| Crystal | Space group | Case | Theory | Remark | Result |
|---|---|---|---|---|---|
| lanthanum zirconate pyrochlore | - | +0.5% uniaxial strain parallel to [111] | PBEsol | - | strain-induced change in total energy 0.215 meV/atom; stress along the uniaxial loading direction (positive for tension) 1.152 GPa |
| trigonal InBP2 | P-3m1, #164 | - | LDA | - | mean density of states in a window of roughly ±0.2 eV centred on E_F 0.345 states/eV per atom |
| monoclinic HfSnSe4 | P2/m, #10 | - | r2SCAN+rVV10 | doubtful: it includes the strain energy of another functional's geometry | formation energy -0.94 eV atom⁻¹ |
| Pt6GeSi2 | P31m | at 4 GPa | MS2 | doubtful | calculated band gap E_g 0.00 eV |